DFT results

Q: What does r2SCAN give for YSc3Au4 (space group R-3m)?
A: The optical reflectivity R at 450 nm is 31 %, the optical reflectivity R at 550 nm is 35 %, the optical reflectivity R at 633 nm is 52 % and the optical reflectivity R at 650 nm is 53 %.

Task: estimate the r2SCAN result for Ca3Ni4In7 (space group C2/m).
Answer: optical reflectivity R at 450 nm 55 %, optical reflectivity R at 550 nm 61 %, optical reflectivity R at 633 nm 63 % and optical reflectivity R at 650 nm 63 %

Task: estimate the r2SCAN result for ZrTa3V8 (space group P3m1).
Answer: optical reflectivity R at 450 nm 63 %, optical reflectivity R at 550 nm 63 %, optical reflectivity R at 633 nm 62 % and optical reflectivity R at 650 nm 62 %

Task: estimate the r2SCAN result for Sc3AuGa5 (space group P-62m).
Answer: optical reflectivity R at 450 nm 57 %, optical reflectivity R at 550 nm 55 %, optical reflectivity R at 633 nm 57 % and optical reflectivity R at 650 nm 56 %

Task: estimate the r2SCAN result for Sr2MgNbO6 (space group Fm-3m).
Answer: optical reflectivity R at 450 nm 10 %, optical reflectivity R at 550 nm 7 %, optical reflectivity R at 633 nm 4 % and optical reflectivity R at 650 nm 4 %

Q: What does r2SCAN give for BaGa2Si2 (space group Cmcm)?
A: The optical reflectivity R at 450 nm is 57 %, the optical reflectivity R at 550 nm is 56 %, the optical reflectivity R at 633 nm is 50 % and the optical reflectivity R at 650 nm is 49 %.

Q: What does r2SCAN give for MgPtCuAu (space group Pmmm)?
A: The optical reflectivity R at 450 nm is 55 %, the optical reflectivity R at 550 nm is 64 %, the optical reflectivity R at 633 nm is 64 % and the optical reflectivity R at 650 nm is 65 %.

Task: estimate the r2SCAN result for Ni3Sn4 (space group R-3m).
Answer: optical reflectivity R at 450 nm 57 %, optical reflectivity R at 550 nm 55 %, optical reflectivity R at 633 nm 56 % and optical reflectivity R at 650 nm 55 %